First-principles data

r²SCAN run on (112̄5) symmetric tilt grain boundary about the [11̄00] axis in hcp Re finished: minimum Re-Re internuclear distance = 2.49 Å